When the reaction Hf* + 4 Cl* + NH3(g) → Hf vacancy + HfCl3(NH2)(g) + HCl(g) at a top Hf atom (originally bonded to 4 O and 3 Cl) on Cl-terminated m-HfO2(-111) (9.2 Cl nm⁻²) (simulation cell with a 1.31 nm² cross-section parallel to the surface) is calculated with HSE06-D3(BJ)//r2SCAN+rVV10 (remark: r2SCAN+rVV10 missed its lab check on which materials etch; includes the strain of a crowded layer; may include a rearrangement of the surface), the overall energy of reaction per atom etched is 2.78 eV.

When Zn diffusion by exchange with a vacancy in Ti2AlN [#194] (on the Al sublattice, in a pair with one Al vacancy) is calculated with optB86b-vdW on r2SCAN geometries (remark: the same calculation in r2SCAN missed its lab check; diffusion in real samples may be far faster), the activation energy of diffusion with equilibrium vacancies, referenced to bulk Al is 3.87 eV.

When a C atom (in C6H17HfN2O; bonded to 3 H and N; one of 2 alike) of the adsorbed product of the step O-Hf(NEtMe)3* + H2O → O-Hf(NEtMe)2(OH)* + HNEtMe (earlier: Hf(NEtMe)4 binds at O-H and loses NEtMe as HNEtMe) on ZrO2(-111) (monoclinic, hydroxylated, bridging OH at 4.5 nm⁻²) (coverage 0.75 × 10¹⁴ cm⁻²) is calculated with r2SCAN+rVV10 (remark: the product may have lower forms), the shortest C-H bond distance is 1.09 Å, the longest C-H bond distance is 1.10 Å, the d(C–N) is 1.45 Å and the vertical offset Δz from the highest non-H atom of the pre-adsorption surface is 4.1 Å.

We ran r2SCAN on La_Ta substitutional defect in amorphous Ta39Al14N47 (averaged over sites) (remark: a learned potential made the glass) and found that its net atomic charge of La from Bader analysis is 1.48 e, its Bader volume of La is 18.5 Å³, its magnetic moment of La is 0 Bohr magnetons and its nearest-neighbour distance from La is 2.34 Å.

When the reaction CH3CH(CH3)OH* → CH3CH(CH2)OH* + H* on Ru(0001) precovered with 1.3 hfac per nm² (1.59 nm² cell, hfac: hexafluoroacetylacetonate) is calculated with harmonic transition-state theory on RPBE//rev-vdW-DF2 (remark: may be too fast, as any rise to the separated fragments isn't counted), the log10(k_f/s⁻¹) at 200 °C is 4.1, the log10(k_f/s⁻¹) at 300 °C is 5.5 and the log10(k_f/s⁻¹) at 400 °C is 6.5.

We ran r2SCAN+rVV10 on the reaction Si-O + NH3 → Si-NH2 + H-O of one molecule with one Si-O bond in densified amorphous SiO2 (at one 1.63 Å bond picked for a low product, with the attacked Si bonded to 4 O, and the leaving O to 2 Si at an angle of 138° to the bond) (remark: the glass is a bond-switching model) and found that its zero-point energy correction to the transition-state energy relative to the free gas and the empty glass is 0.13 eV.

We ran HSE06 on H_i near the Si3N4/GaN interface, both polar faces of GaN (interface 1: amorphous Si3N4 on the (0001) Ga-terminated face of GaN, site 5.0 Å into the Si3N4, bonded to 1 N at q = +1, to 1 Si at q = -1) (remark: one site in one model; its depth differs with its charge; this method missed its lab check) and found that its Hubbard U of the defect level, U_eff, with q = 0 as the middle charge state is -3.27 eV.

When H on N's site at the threading screw (c-type) dislocation in AlN [P63mc] (Burgers vector [0001], line along [0001], lowest core structure found, one defect per 10.0 Å of line) is calculated with HSE06 on r2SCAN geometries (remark: the same calculation in r2SCAN missed its lab check in Si), the binding energy to the dislocation (positive = attractive) at a Fermi level 1.8 eV above the VBM is 3.60 eV and the binding energy to the dislocation (positive = attractive) at a Fermi level 3.94 eV above the VBM is 5.24 eV.

We ran HSE06 on r2SCAN geometries on an O atom (bonded to 1 In and 2 Ga; 2.71 Å from the defect) at interstitial H (charge -1; as a hydroxyl; nearest metals Ga at 2.3 Å, In at 2.7 Å, In at 2.8 Å, In at 3.1 Å and Ga at 3.2 Å) in amorphous In-Ga-Zn oxide (In:Ga:Zn = 2:3:1) (remark: such values missed their lab check; a learned potential made the glass; it may ionize in a larger cell; metals trap two of the electrons, and in HSE06 such forms are almost never as stable as charge +1) and found that its ¹⁷O quadrupolar coupling constant C_Q is 6.26 MHz.

We ran r2SCAN on an O atom (bonded to 2 In and 2 Zn; 3.54 Å from the defect) (the lower in coupling of 2 such) at an O vacancy holding two H (charge +2; as one H on metal and a hydroxyl; the missing O was bonded to 4 In; nearest metals In at 2.1 Å, In at 2.3 Å, In at 2.3 Å, In at 2.7 Å and Zn at 3.7 Å) in In-Zn-O in the amorphous phase (In:Zn at. ratio 2:1) (remark: such values missed their lab check; a learned potential made the glass) and found that its ¹⁷O quadrupolar coupling constant C_Q is -2.07 MHz and its EFG tensor asymmetry is 0.61.

We ran LDA on r2SCAN+rVV10 geometries on the ZrN/Al0.75Y0.25N/ZrN stack in short circuit ((0001)-oriented wurtzite film, N-terminated (111) electrodes) (single-domain film of 8 cation layers, zigzag-chain ordering of the minority cation, NaCl-type ZrN coherently strained to the film) (remark: not checked against measurements; an electrode reconstructed; an interface reacted) and found that its out-of-plane internal field E_int in the film (positive if parallel to the polarization) is -4.1 MV/cm.

We ran r2SCAN on an O atom (bonded to 2 In and 2 Zn; 3.27 Å from the defect) (the higher in coupling of 2 such) at an O vacancy with one H 4.2 Å away (charge +1; as H on metal; the missing O was bonded to 3 In and 1 Zn; the metals nearest to the vacant site are In at 2.0 Å, In at 2.3 Å, In at 2.5 Å, Zn at 2.6 Å and Zn at 2.6 Å) in amorphous In-Zn oxide (In:Zn = 1:1) (remark: such values missed their lab check; a learned potential made the glass) and found that its ¹⁷O quadrupolar coupling constant C_Q is 2.63 MHz and its EFG tensor asymmetry is 0.33.

When an additional Cl atom in a-Ru80P20 (in one cell, at the highest saddle of the easiest endless path, with nearby atoms Ru 2.20, Ru 2.24, Ru 2.24, Ru 2.27, Ru 2.29, Ru 2.74 Å away, without zero-point energy) is calculated with RPBE on rescaled r2SCAN geometries (remark: not checked against measurements; a most stable site has a host atom moved to another place, and a lower one may have been missed; for H in metallic glasses such barriers are mostly above the measured ones; a learned potential made the glass), the E_a,diff is 2.53 eV.

We ran harmonic transition-state theory on r2SCAN+rVV10//rev-vdW-DF2 on cyclo[C(CH3)CH(O)CHCHCH]* + * → cyclo[C(CH3)CH(O)CHCCH]* + H* over Ir(100) (remark: the same calculation in rev-vdW-DF2 missed its lab check on barriers) and found that its log10(k_f/s⁻¹) at 200 °C is 5.9, its log10(k_f/s⁻¹) at 300 °C is 7.2, its log10(k_f/s⁻¹) at 400 °C is 8.2 and its log10 of the site-normalized backward rate constant in s⁻¹ at unit coverages, 300 °C is 7.4.

When Zr incorporated on the In sublattice adjacent to interstitial O (Zr_In–O_i) in c-In2O3 (charge -1, C1 symmetry, local vibrational mode: the 4th highest of 5, mostly of atoms other than the defect's O) is calculated with r2SCAN (remark: its lab check passed, but had no case like this; may lie within the host's longitudinal optical band), the ν_harm(¹⁸O) − ν_harm(¹⁶O) for isotopic substitution of the defect O is -3.0 cm-1.

When an O atom (bonded to 1 Ga and 3 Zn; 3.61 Å from the defect) at interstitial H (charge -1; as a hydroxyl; nearest metals Zn at 2.4 Å, Ga at 2.6 Å, Zn at 2.6 Å, Ga at 2.6 Å and Zn at 3.0 Å) in amorphous Ga-Zn oxide (Ga:Zn = 1:2) is calculated with HSE06 on r2SCAN geometries (remark: such values missed their lab check; a learned potential made the glass; metals trap two of the electrons, and in HSE06 such forms are almost never as stable as charge +1), the ¹⁷O quadrupolar coupling constant C_Q is -3.55 MHz.

When an ordered monolayer of the carboxylic acid C7HF5O2 (R-COOH → RCOO* + H*, R = pentafluorophenyl, H* on a surface anion) on pristine Cu2O(111) (molecules packed at 3.23 per nm², 2 to a cell) is calculated with r2SCAN+rVV10 on rev-vdW-DF2 geometries (remark: this kind of calculation missed its lab check; such changes were mostly too negative; a non-stoichiometric surface may be more stable; includes a rearrangement of the surface), the vacuum level shift ΔE_vac on coating, excluding band bending is 0.66 eV.

We ran r2SCAN+rVV10//rev-vdW-DF2 on the reaction CoCp2* → Co(cyclo[CCHCHCHCH])(Cp)* + H* on Co/Si-terminated CoSi(100) precovered with 3.8 I per nm² (1.56 nm² of surface per periodic cell) (remark: the same calculation in rev-vdW-DF2 missed its lab check on clean surfaces' barriers; the search may have missed a lower arrangement of the layer; any barrier to entering the layer is left out; the slab's lower magnetic state isn't used) and found that its apparent activation barrier, referenced to the gas-phase reactant is -2.02 eV.

We ran r2SCAN molecular dynamics on one impact of a neutral 50 eV Ar atom on Si(100)-(2×1):H with one H per dimer Si atom (incident at 75° from the normal, on a line that passes 1.61 Å from H 1.4 Å above the top and 0.75 Å from H 1.4 Å above the top, slab at 0 K) (remark: not checked against measurements; one trajectory, not a mean) and found that its Ar kinetic energy after reflection is 35.86 eV, its percentage of initial kinetic energy retained by the reflected argon is 71.7 %, its polar emission angle of reflected argon, measured from the target normal is 74 ° and its Ar scattering angle on reflection (0 = undeflected) is 31 °.

When an H interstitial in amorphous In-Ga-Sn-Zn-O with atomic ratio In:Ga:Sn:Zn = 2:1:1:2 (mean over 5 sites with 1 In + 1 Sn + 1 Zn around the hydroxyl's O, Fermi level at the conduction band minimum, against ½H2) is calculated with HSE06 (remark: a learned potential made the glass; not checked against measurements), the formation energy at charge +1 is -0.86 eV.

We ran rev-vdW-DF2 on SiH4 adsorbed on the Mo(321) surface precovered with 6.3 × 10^14 Br atoms/cm² (1.11 nm² of surface per periodic cell) (remark: this method missed its lab check on clean surfaces; the layer rearranges into a higher form than its reference, and a lower one may exist; an adsorbed state may be short-lived; it may split as it lands) and found that its binding energy to the surface (negative if bound) is -0.81 eV.

When Au on Mg's site in MgO [Fm-3m] (charge -1, atom: O with 5 Mg at 1.93 to 2.11 Å and 1 Au at 2.35 Å, 2.3 Å from the defect) is calculated with r2SCAN ΔSCF (remark: such values missed their lab check), the ΔE_B(O 1s) relative to the perfect crystal is -1.12 eV, the initial-state O 1s binding-energy shift with respect to the pristine crystal is -0.64 eV and the core-hole screening component of the oxygen 1s XPS chemical shift vs. the defect-free crystal is -0.48 eV.

When a free-standing 1.24 nm thick (010) film of TiSi2 [#70] (j ∥ [10-1], 300 K, a < b < c setting, 18 layers of atoms, top and bottom cleaved 0.72 Å beyond the next Ti layer to expose Si, top covered with an ordered array of 4.9 H adatoms per nm²) is calculated with RPBE on rescaled r2SCAN geometries (remark: not checked against measurements), the G_ball/W is 6.20 G₀/nm, the ballistic conductance per unit area is 0.385 ×10¹⁵ S/m², the ballistic conductance per unit area relative to bulk is 0.669, the electrical conductivity normalized to the bulk value for the same constant relaxation time is 0.411 and the fraction of the adsorbate-free film's ballistic conductance along the same lattice direction is 0.843.

We ran r2SCAN on Ga migration by the interstitial mechanism in NbN [P-6m2] (remark: not checked against measurements) and found that its barrier to migration parallel to the (001) plane is 2.34 eV, its upper bound on the migration barrier for three-dimensional diffusion is 3.24 eV and its highest saddle-point energy along the Ga diffusion path relative to bulk Ga is 11.95 eV.

When the reactant complex of the gas-phase protolysis Rh(cod)Cp + HBr → Rh(cod)Br + CpH (singlet; cod: 1,5-cyclooctadiene) is calculated with ωB97X-D3(BJ), the entropy relative to the separated reactants at 298 K and 1 bar is -143.1 J/(mol K) and the Hirshfeld charge of the first reactant fragment is 0.04 e.

We ran r2SCAN+rVV10 on interstitial Au in 2H-MoSe2 [P63/mmc] (remark: this charge state isn't settled) and found that its nearest-neighbour Au–Se distance, charge state -1 is 2.63 Å.

When an In atom (neighbours O at 2.10, 2.10, 2.22, 2.34 and 2.43 Å; H at 1.82 Å; nearest metal In at 3.23 Å; 1.82 Å from the defect) at interstitial H (charge -1; as H on metal; nearest metals In at 1.8 Å, In at 1.9 Å, Ga at 2.8 Å, In at 3.1 Å and In at 3.4 Å) in In-Ga-O in the amorphous phase (In:Ga at. ratio 3:1) is calculated with r2SCAN (remark: such values missed their lab check, which had only other elements; a learned potential made the glass; usually not the lowest form at this charge), the ¹¹⁵In C_Q is -282 MHz and the EFG tensor asymmetry is 0.83.

We ran harmonic transition-state theory on RPBE//rev-vdW-DF2 on the reaction WO2Cl2* → WO2Cl* + Cl* on Si-terminated tetragonal WSi2(112) precovered with 12.9 O per nm² (1.24 nm² cell) (remark: the surface itself rearranges; an adsorbed state may be short-lived; it may split as it lands; may include a further rebuilding of the surface) and found that its log10(k_f/s⁻¹) at 200 °C is -4.5, its log10(k_f/s⁻¹) at 300 °C is -1.6 and its log10(k_f/s⁻¹) at 400 °C is 0.4.

When the band of the wag of CH2 bonded to C and Si (mixed with the bend of NH bonded to two Si; one mode per cell) at the reacting site after the step N-H* + Si(nPr)(OMe)3 → N-Si(nPr)(OMe)2* + MeOH on β-phase Si3N4 (0001) surface with areal densities of 6.0 NH2/nm² and 6.0 NH/nm² (cell covering 1.5 square nanometres) is calculated with rev-vdW-DF2 (remark: such values missed their lab check in r2SCAN+rVV10; the product may have lower forms), the wave number (harmonic) is 1184 cm-1.

We ran HSE06 on r2SCAN+rVV10 geometries on wurtzite-type GaN with zinc substituted on 12.5% and tin on 12.5% of the cation sites (zero external stress, single Ga36Zn6Sn6N48 SQS cell, concerted ferroelectric switching via layered hexagonal geometry) and found that its theoretical band-gap energy (at the transition state) is 1.7 eV.

When Zn incorporated on the Ti sublattice (Zn_Ti) in tetragonal SrTiO3 [#140] (μ_tot(q = 0) = 0 μB, μ_tot(q = -1) = 1 μB) is calculated with HSE06 (remark: one charge is never the lowest (negative U); one vibration describes it poorly; depends on the cell's size; may include a distortion of the host itself; such barriers missed their lab check, and real ones can be far lower), the height of the crossing point above the initial-state minimum in the configuration coordinate diagram, hole capture at q = -1 is 0.42 eV.

When Sn diffusion along the coincidence interface between Mo (110) and the Ti-terminated (111) face of TiN (surface cell ratio 14:13, misorientation 0.8°, ε1 = 0.2% and ε2 = -2.7% in TiN) is calculated with PBEsol (remark: the same calculation in r2SCAN missed its lab check; an idealized interface), the substitutional Sn energy relative to the most stable Sn site there is 0.00 eV and the energy of the Sn–vacancy complex on Mo sites above the most stable Sn configuration there is 2.12 eV.